First-principles data

crystal	space group	theory	calculated Eg^dir [eV]
ZrHfPb2O6	Cm	hybrid DFT (HSE06)	3.69